First-principles data

Formula  Space group  Method  Remark  Heat of formation [eV/atom]
cubic InCsCl3  Fm-3m, cubic  DFT (PBEsol)  -  -1.50
monoclinic InTl2NaBr4  P2/m, monoclinic  DFT-LDA  doubtful: it includes the strain energy of another functional's geometry  -1.16
orthorhombic Sn2Zn2HgTe5  Imm2, orthorhombic  r2SCAN+SOC  doubtful: it includes the strain energy of another functional's geometry  -0.20
cubic YLaAg4  F-43m, cubic  DFT-LDA  -  -0.19
cubic CdCo3N  Pm-3m, cubic  PET-OMat-S (machine-learned potential)  -  0.00
MnHfN2  P3m1  DFT-LDA  -  -1.30
tetragonal RuMo2V3  P4/mmm, tetragonal  MS0  -  -0.28
tetragonal Al3CuBa  I4mm, tetragonal  DFT-LDA  doubtful: it includes the strain energy of another functional's geometry  -0.25
triclinic Zn2GeSiSb3As  P1, triclinic  DFT-LDA  -  0.05
Ti3Rh2Pd  P4/mmm  hybrid DFT (HSE06)  doubtful: it includes the strain energy of another functional's geometry  -0.84
Mg3ZrIr4  P4/mmm  DFT (PBEsol)  -  -0.49
TcPd2PtO6  Cmmm  DFT (PBEsol)  -  -0.63